Calculated properties

r2SCAN gives the Ru₃PuB₂(0001) surface (No. 191) (PuB₂ termination above 3 Ru) a WF of 2.65 eV.
r2SCAN gives S on O's site next to a vacancy of O in β-Ga2O3 (C2/m) (remark: S_O–v_O(+6) may not be converged; the host may rearrange around S_O–v_O(+6)) a (6+/4+) charge transition level above the VBM of -0.53 eV.
r2SCAN with HSE06 band edges predicts that an oxygen-site vacancy (VO) in SrBa₃Sb₂O₉ (No. 2) (2i site at (0.05, 0.56, 0.23)) (remark: further charges may be stable) has a zero-phonon line (ZPL) for electron capture at q = +1 of 2.63 eV, a relaxation energy for electron capture in charge state +1 of 1.53 eV, a mean phonon energy ħω for electron capture at q = +1 of 44 meV, a lower-bound Huang-Rhys factor for capture of an electron by the defect with charge +1 of 34.7, a classical electron capture barrier for charge state +1 of 0.20 eV and a PL peak position for radiative electron capture by the +1 charge state of 1.10 eV.
r2SCAN+U predicts that a randomly mixed alloy of Ni₀.₇₅Mg₀.₂₅PdF₆ (No. 148) has a volume of 11.8 Å^3/atom.